compound  symmetry  case  functional  result  experiment
CoNiAl3  R3m  -  EAM (force field)  Voigt–Reuss–Hill shear modulus 60.71 GPa; E_VRH 156.6 GPa; elastic stiffness constant C11 256.6 GPa; elastic stiffness constant C12 110.5 GPa; elastic stiffness constant C13 58.62 GPa; elastic stiffness constant C33 180.8 GPa  -
magnesium monoxide  -  -  DFT-PBEsol  Voigt–Reuss–Hill shear modulus 124.9 GPa; E_VRH 296.5 GPa; elastic stiffness constant C11 292.0 GPa; elastic stiffness constant C12 90.39 GPa; elastic stiffness constant C44 144.2 GPa  shear modulus 130 GPa (rock salt, 293 K), Young's modulus 310 GPa (ceramic, typical value), C11 286 GPa (single crystal, 298 K, adiabatic), C12 93 GPa (periclase, single crystal, 298 K), C44 155.7 GPa (rock salt, single crystal, 293 K)
Hg2Zn3S3Se2  R3m  -  PET-MAD-S 1.6 (machine-learned potential)  Voigt–Reuss–Hill shear modulus 22.70 GPa; E_VRH 60.52 GPa  -
Sn5Si3  P-43m  at the lattice parameters of Sn5Ge3  DFT-PBEsol  Voigt–Reuss–Hill shear modulus 30.15 GPa; E_VRH 73.56 GPa; elastic stiffness constant C11 73.96 GPa; elastic stiffness constant C12 28.67 GPa; elastic stiffness constant C44 36.51 GPa; Poisson's ratio (Voigt–Reuss–Hill average) 0.220  -